crystal & space group & theory & result \\
\hline
Cs2Zn3GeAs4 & C222 & r2SCAN+rVV10 & reflectivity (450 nm) 36 %; reflectivity (550 nm) 33 %; reflectivity (633 nm) 30 %; reflectivity (650 nm) 30 % \\
AlNi$_{6}$B$_{3}$ & Cmc2$_{1}$ & r2SCAN & Ni-3d N(E$_{F}$) per eV per Ni atom 0.47; Al-3p N(E$_{F}$) per eV per Al atom 0.24; B-2p N(E$_{F}$) per eV per B atom 0.23 \\
SnRuMnNb & F$\bar{4}$3m & r2SCAN & d ln M/d ln V 0.86; incompressibility K 172 GPa \\
GdLi$_{8}$O$_{6}$ & R$\bar{3}$ & r2SCAN & V$_{zz}$(Gd) -10.7 ×10²¹ V/m²; asymmetry parameter η of the Gd EFG tensor 0.00; magnitude of the Gd quadrupole coupling constant 328 MHz; maximum gadolinium nuclear quadrupole resonance (NQR) frequency 164 MHz; V$_{zz}$(O) 1.04 ×10²¹ V/m²; asymmetry parameter η of the O EFG tensor 0.53 \\
C$_{18}$H$_{16}$N$_{2}$O$_{2}$S$_{2}$ & P$\bar{1}$ & r2SCAN+rVV10 & electron effective mass m* 6.40 m_0 \\
NpZnKS$_{3}$ & Cmcm & r2SCAN+rVV10 & magnetic polarization J 0.31 T \\
GaNi$_{8}$ & I4/mmm & r2SCAN & shear modulus μ 95.1 GPa; modulus of elasticity 248 GPa; Poisson coefficient 0.30; crystal density 9.26 g/cc; incompressibility K 211 GPa; universal elastic anisotropy index 0.97 \\
Zn$_{2}$PtMg & Fm$\bar{3}$m & r2SCAN & heat of formation -0.49 eV per atom \\
MgNa$_{6}$Br$_{8}$ & Fm$\bar{3}$m & HSE06 & computed lowest direct bandgap 5.55 eV; computed electronic band gap E$_{g}$ with SOC included 5.36 eV; computed direct band gap with SOC 5.36 eV \\
Cu$_{2}$CaSr$_{2}$ & P4/mbm & r2SCAN & mean atomic volume 30.1 Å³ per atom \\
Ru$_{4}$Sr$_{3}$Ge$_{4}$ & I$\bar{4}$3m & r2SCAN & shortest Ru–Ge bond length 2.47 angstrom; shortest Sr–Ge bond length 3.16 angstrom \\
Al$_{5}$Zn$_{12}$La$_{2}$ & R$\bar{3}$m & r2SCAN & lightness in the CIE L*a*b* color space 87; CIE a* -1; b* 1; chroma (C*$_{ab}$) 1 \\
SnRhU & P$\bar{6}$2m & r2SCAN & computed band-gap energy 0.00 eV \\
Cs2MoSCl5 & I4mm & r2SCAN+U+rVV10 shifted to the HSE06 gap & long-wavelength limit of the optical refractive index n$_{∞}$ 2.03; ε$_{∞}$ 4.10; 589 nm refractive index 2.23; birefringence Δn at long wavelengths 0.326; refractive-index anisotropy at 589 nm 0.579; direct absorption edge (α = 1 μm⁻¹) 2.33 eV \\
PtY$_{2}$B$_{10}$ & Pbam & r2SCAN & mean Bader effective charge Q$_{B}$ of Y 1.91 e; mean Bader effective charge Q$_{B}$ of Pt -0.80 e; mean Bader effective charge Q$_{B}$ of B -0.30 e \\
Sn$_{4}$Pd$_{3}$MgCa$_{2}$ & P$\bar{4}$m2 & r2SCAN & mean Bader atomic volume of calcium 15.4 Å^3; mean Bader atomic volume of magnesium 6.9 Å^3; mean Bader atomic volume of palladium 25.9 Å^3; mean Bader atomic volume of tin 28.5 Å^3 \\
Zr7Bi & Fm-3m & r2SCAN & imaginary part of the interband dielectric function at 0.5 eV 100; imaginary part of the interband dielectric function at 0.75 eV 60; imaginary part of the interband dielectric function at 1 eV 30; imaginary part of the interband dielectric function at 1.25 eV 22; imaginary part of the interband dielectric function at 1.5 eV 22; imaginary part of the interband dielectric function at 2 eV 20 \\
MnGa2Se3S & P1 & r2SCAN & magnitude of the S quadrupole coupling constant 16.8 MHz; maximum sulfur nuclear quadrupole resonance (NQR) frequency 9.11 MHz \\
sodium orthosilicate & P$\bar{1}$ & r2SCAN & mean Bader atomic volume of sodium 8.7 Å^3; mean Bader atomic volume of silicon 2.9 Å^3; mean Bader atomic volume of oxygen 18.9 Å^3 \\
AgGdS$_{2}$ & P4$_{1}$2$_{1}$2 & r2SCAN & distance to the convex hull 0.0 meV per atom; cohesive energy per atom 4.73 eV per atom; crystal density 5.86 g/cc \\
rubidium tetraperoxomolybdate(VI) & P2$_{1}$/c & r2SCAN & closest O–O contact distance 1.46 angstrom; shortest Mo–O bond length 1.95 angstrom; shortest Rb–O bond length 2.84 angstrom \\
CuCaSrGe$_{3}$ & Fmmm & r2SCAN & heat of formation -0.59 eV per atom \\
C$_{8}$H$_{20}$AuF$_{6}$N$_{4}$P & C2/m & r2SCAN+rVV10 & b-axis hole effective mass 2.3 m_0; a-axis hole mass m$_{h}$,a 8.2 m_0 \\
In$_{3}$Au$_{3}$Sr & Pmmn & r2SCAN & ρ × λ (worst axis) 25.2 ×10⁻¹⁶ Ω m² \\